* manganese chromium molybdenum oxide (MnCr₂MoO₈) (Cmmm): r2SCAN+U (ρλ)_max (worst transport axis) 59.9 ×10⁻¹⁶ Ω m², current spin polarization 100 %
* YMgNi10 (Pmmm): r²SCAN (ρλ)_max (worst transport axis) 13.6 ×10⁻¹⁶ Ω m², current spin polarization 18 %